Computed values

When Sc3Au2Pt [P4/mmm] is calculated with DFT-r2SCAN, the ΔE_f is -1.03 eV per atom.

We ran WC on Ca3NbO4 [P2/c] (remark: doubtful: it includes the strain energy of another functional's geometry) and found that its ΔE_f is -2.77 eV per atom.

When Ti5Pt [Cmmm] is calculated with rev-vdW-DF2 (remark: doubtful: it includes the strain energy of another functional's geometry), the ΔE_f is -0.36 eV per atom.

We ran r2SCAN+D4 on BeCu2Br4 [I-42m] (remark: doubtful: it includes the strain energy of another functional's geometry) and found that its ΔE_f is -0.82 eV per atom.

We ran r2SCAN+rVV10 on Ca2LaBiO6 [R-3] and found that its ΔE_f is -2.63 eV per atom.

When Cs2ZnPbCl6 [Fm-3m] is calculated with DFT-PBEsol, the ΔE_f is -1.56 eV per atom.

When VW2NbC4 [Cmmm] is calculated with DFT-r2SCAN, the ΔE_f is -0.22 eV per atom.

We ran OFR2 on In6NbSbTe4 [C2/m] (remark: doubtful: it includes the strain energy of another functional's geometry) and found that its ΔE_f is -0.03 eV per atom.

We ran PET-MAD-S 1.6 (machine-learned potential) on FrCdCl3 [Pm-3m] and found that its ΔE_f is -1.81 eV per atom.

When Ag2H6N2IBr [Pm] is calculated with TM, the ΔE_f is -0.36 eV per atom.

We ran optB88-vdW on Rh2ZnIn [P4/mmm] and found that its ΔE_f is -0.39 eV per atom.

When Rb2SiH6 [Fm-3m] is calculated with RPA@r2SCAN, the ΔE_f is -0.25 eV per atom.